DFT results

## CaCrF$_{6}$ (space group Fm-3m), lattice fixed to that of CaTiF$_{6}$
r2SCAN meta-GGA results
density of states within about 0.2 eV of the Fermi energy: 0.948 states/eV per atom
spin polarization around the Fermi energy: 100 %
highest spin magnetic moment among all atomic sites: 2.021 μB